Calculated properties

third transition state in the aqueous cleavage of the Si-O bond of Si(OH)2F-OH by acid hydrolysis with H3O⁺, 3 further explicit waters, etchant at 1 mol/L, associative path; at this point: H transfer
functional: ωB97M-V/SMD//B3LYP-D4
Wiberg bond index of the Si–O bond to the leaving group: 0.37
intrinsic atomic orbital partial charge on the central silicon atom: 1.95 e
q_IAO(leaving O): -0.69 e

first transition state in the aqueous cleavage of the Si-O bond of Si(NH2)2(OH)-OSiH3 (a cluster model of silicon oxynitride) by H3PO4 with H3O⁺, 3 further explicit waters, etchant at 1 mol/L, its parts already together, associative path; at this point: Si-O forms and H transfer
functional: ωB97M-V/SMD//B3LYP-D4
Wiberg bond index of the Si–O bond to the leaving group: 0.77
intrinsic atomic orbital partial charge on the central silicon atom: 1.89 e
q_IAO(leaving O): -1.00 e
Si-O WBO (bond being formed): 0.05

second saddle point on the path by which water cleaves the Si–O bond of the SiO2 model compound SiF3-OSi(OH)3 in aqueous solution, 4 further explicit waters, in pure water, associative path; at this point: H transfer
functional: ωB97M-V/SMD//B3LYP-D4
Wiberg bond index of the Si–O bond to the leaving group: 0.68
intrinsic atomic orbital partial charge on the central silicon atom: 2.03 e
q_IAO(leaving O): -1.03 e

intermediate in the aqueous cleavage of the Si-O bond of Si(OH)3-OSi(CH3)3 (a cluster model of a silylated oxide or low-k film) by OH⁻, 3 further explicit waters, etchant at 1 mol/L, associative path; at this point: adduct
functional: ωB97M-V/SMD//B3LYP-D4
Wiberg bond index of the Si–O bond to the leaving group: 0.62
intrinsic atomic orbital partial charge on the central silicon atom: 1.85 e
q_IAO(leaving O): -1.00 e

third TS of the aqueous Si(OH)2F-OSi(OH)3 + HF reaction (Si-O bond-breaking pathway, cluster model of SiO2), 6 further explicit waters, etchant at 1 mol/L, associative path; at this point: Si-O breaks
functional: ωB97M-V/SMD//B3LYP-D4
Wiberg bond index of the Si–O bond to the leaving group: 0.23
intrinsic atomic orbital partial charge on the central silicon atom: 2.01 e
q_IAO(leaving O): -0.88 e

third transition state in the aqueous cleavage of the Si-O bond of Si(NH2)2(OH)-OSiH3 (a cluster model of silicon oxynitride) by HF2⁻ with NH4⁺, 3 further explicit waters, etchant at 1 mol/L, its parts already together, associative path; at this point: Si-F forms
functional: ωB97M-V/SMD//B3LYP-D4
Wiberg bond index of the Si–O bond to the leaving group: 0.66
intrinsic atomic orbital partial charge on the central silicon atom: 1.87 e
q_IAO(leaving O): -1.03 e
Si-F WBO (bond being formed): 0.11

second transition state in the aqueous cleavage of the Si-O bond of Si(OH)3-OAl(OH)3⁻ (a cluster model of a silicate of Al) by acid hydrolysis with H3O⁺, 3 further explicit waters, etchant at 1 mol/L, associative path; at this point: Si-O breaks and 2 H transfers
functional: ωB97M-V/SMD//B3LYP-D4
Wiberg bond index of the Si–O bond to the leaving group: 0.36
intrinsic atomic orbital partial charge on the central silicon atom: 1.88 e
q_IAO(leaving O): -0.87 e

second transition structure along the aqueous pathway for H3PO4-facilitated Si–O scission by water in SiO2 modeled as a Si(OH)3-OSi(OSiH3)3 cluster, 3 further explicit waters, etchant at 1 mol/L, associative path; at this point: Si-O breaks and 2 H transfers
functional: ωB97M-V/SMD//B3LYP-D4
Wiberg bond index of the Si–O bond to the leaving group: 0.39
intrinsic atomic orbital partial charge on the central silicon atom: 1.88 e
q_IAO(leaving O): -0.93 e

first reaction intermediate in the H3O⁺-assisted hydrolytic scission of the Si–O linkage of Si(OH)3–OSi(OH)2F (modelling SiO2) in water, 3 further explicit waters, etchant at 1 mol/L, associative path; at this point: adduct
functional: ωB97M-V/SMD//B3LYP-D4
Wiberg bond index of the Si–O bond to the leaving group: 0.66
intrinsic atomic orbital partial charge on the central silicon atom: 1.91 e
q_IAO(leaving O): -1.02 e

second transition state in the aqueous cleavage of the Si-O bond of Si(CH2OH)(OH)2-OSiH3 (a cluster model of a low-k film or a silane's monolayer) by HF2⁻, 3 further explicit waters, etchant at 1 mol/L, associative path; at this point: Si-O breaks and H transfer
functional: ωB97M-V/SMD//B3LYP-D4
Wiberg bond index of the Si–O bond to the leaving group: 0.30
intrinsic atomic orbital partial charge on the central silicon atom: 1.80 e
q_IAO(leaving O): -0.92 e

the first transition state in the aqueous cleavage of the Si-O bond of Si(CH3)3-OH (a cluster model of a low-k organosilicate) by OH⁻, 3 further explicit waters, etchant at 1 mol/L, associative path; at this point: Si-O forms
functional: ωB97M-V/SMD//B3LYP-D4
Wiberg bond index of the Si–O bond to the leaving group: 0.60
intrinsic atomic orbital partial charge on the central silicon atom: 1.55 e
q_IAO(leaving O): -0.96 e
Si-O WBO (bond being formed): 0.21

second intermediate in the aqueous cleavage of the Si-O bond of SiF3-OSn(OH)3 (a cluster model of a silicate of Sn) by F⁻, 3 further explicit waters, etchant at 1 mol/L, associative path; at this point: adduct
functional: ωB97M-V/SMD//B3LYP-D4
Wiberg bond index of the Si–O bond to the leaving group: 0.66
intrinsic atomic orbital partial charge on the central silicon atom: 2.06 e
q_IAO(leaving O): -0.87 e

intermediate in the aqueous cleavage of the Si-O bond of Si(OH)3-OC(O)CH3 (a cluster model of deposited SiO2) by H3PO4, 3 further explicit waters, etchant at 1 mol/L, associative path; at this point: adduct
functional: ωB97M-V/SMD//B3LYP-D4
Wiberg bond index of the Si–O bond to the leaving group: 0.45
intrinsic atomic orbital partial charge on the central silicon atom: 1.88 e
q_IAO(leaving O): -0.66 e

the first transition state in the aqueous cleavage of the Si-O bond of SiF3-OSn(OH)3 (a cluster model of a silicate of Sn) by acid hydrolysis with H3O⁺, 3 further explicit waters, etchant at 1 mol/L, associative path; at this point: Si-O forms and H transfer
functional: ωB97M-V/SMD//B3LYP-D4
Wiberg bond index of the Si–O bond to the leaving group: 0.76
intrinsic atomic orbital partial charge on the central silicon atom: 2.01 e
q_IAO(leaving O): -1.03 e
Si-O WBO (bond being formed): 0.45

the second transition state in the aqueous cleavage of the Si-O bond of Si(OH)3-OPO(OH)2 (a cluster model of phosphosilicate glass) by water (helped by NH3), 3 further explicit waters, etchant at 1 mol/L, associative path; at this point: Si-O breaks
functional: ωB97M-V/SMD//B3LYP-D4
Wiberg bond index of the Si–O bond to the leaving group: 0.20
intrinsic atomic orbital partial charge on the central silicon atom: 1.91 e
q_IAO(leaving O): -1.01 e

the intermediate in the aqueous cleavage of the Si-O bond of SiF-O at a bridgehead of the cage Si(OSiH2O)3SiH (a cluster model of SiO2) by H3PO4, 3 further explicit waters, etchant at 1 mol/L, associative path; at this point: adduct
functional: ωB97M-V/SMD//B3LYP-D4
Wiberg bond index of the Si–O bond to the leaving group: 0.65
intrinsic atomic orbital partial charge on the central silicon atom: 1.92 e
q_IAO(leaving O): -1.00 e

fourth transition structure for aqueous-phase cleavage of Si-O in SiF3-OSiH3 by H3PO4, as a cluster model of SiO2, 4 further explicit waters, etchant at 1 mol/L, associative path; at this point: H transfer
functional: ωB97M-V/SMD//B3LYP-D4
Wiberg bond index of the Si–O bond to the leaving group: 0.38
intrinsic atomic orbital partial charge on the central silicon atom: 1.95 e
q_IAO(leaving O): -0.83 e

first transition state in the aqueous cleavage of the Si-O bond of Si(OH)2-O in the ring Si(OH)2O(SiH2O) (a cluster model of strained SiO2) by water (helped by NH3), 3 further explicit waters, etchant at 1 mol/L, associative path; at this point: Si-O forms and H transfer
functional: ωB97M-V/SMD//B3LYP-D4
Wiberg bond index of the Si–O bond to the leaving group: 0.65
intrinsic atomic orbital partial charge on the central silicon atom: 1.88 e
q_IAO(leaving O): -1.05 e
Si-O WBO (bond being formed): 0.15

transition state 3 for the F⁻-mediated scission of the Si–O bond in SiF3–OSiH3 (model cluster for SiO2) in water, 6 further explicit waters, etchant at 1 mol/L, associative path; at this point: H transfer
functional: ωB97M-V/SMD//B3LYP-D4
Wiberg bond index of the Si–O bond to the leaving group: 0.53
intrinsic atomic orbital partial charge on the central silicon atom: 1.95 e
q_IAO(leaving O): -1.02 e

the second transition state in the aqueous cleavage of the Si-O bond of SiH3-OH by OH⁻, 3 further explicit waters, etchant at 1 mol/L, associative path; at this point: Si-O breaks
functional: ωB97M-V/SMD//B3LYP-D4
Wiberg bond index of the Si–O bond to the leaving group: 0.10
intrinsic atomic orbital partial charge on the central silicon atom: 1.02 e
q_IAO(leaving O): -0.95 e

third saddle point along the neutral hydrolysis path of the Si-O bond of Si(OH)F2-OSiH3 (cluster model for SiO2) in water, 6 further explicit waters, in pure water, associative path; at this point: Si-O breaks and H transfer
functional: ωB97M-V/SMD//B3LYP-D4
Wiberg bond index of the Si–O bond to the leaving group: 0.24
intrinsic atomic orbital partial charge on the central silicon atom: 2.00 e
q_IAO(leaving O): -0.88 e

the second transition state in the aqueous cleavage of the Si-O bond of Si(OH)3-OGe(OH)3 (a cluster model of SiGe's oxide) by HF with HCl, 3 further explicit waters, etchant at 1 mol/L, its parts already together, associative path; at this point: H transfer
functional: ωB97M-V/SMD//B3LYP-D4
Wiberg bond index of the Si–O bond to the leaving group: 0.42
intrinsic atomic orbital partial charge on the central silicon atom: 1.93 e
q_IAO(leaving O): -0.86 e

first transition state in the aqueous cleavage of the Si-O bond of Si(OH)3-OSi(NH2)3 (a cluster model of silicon oxynitride) by water, 3 further explicit waters, in pure water, associative path; at this point: Si-O forms
functional: ωB97M-V/SMD//B3LYP-D4
Wiberg bond index of the Si–O bond to the leaving group: 0.70
intrinsic atomic orbital partial charge on the central silicon atom: 1.90 e
q_IAO(leaving O): -1.01 e
Si-O WBO (bond being formed): 0.22

second intermediate in the aqueous cleavage of the Si-O bond of Si(CH3)2(OH)-OH (a cluster model of a low-k organosilicate) by water, 3 further explicit waters, in pure water, associative path; at this point: adduct
functional: ωB97M-V/SMD//B3LYP-D4
Wiberg bond index of the Si–O bond to the leaving group: 0.60
intrinsic atomic orbital partial charge on the central silicon atom: 1.66 e
q_IAO(leaving O): -0.84 e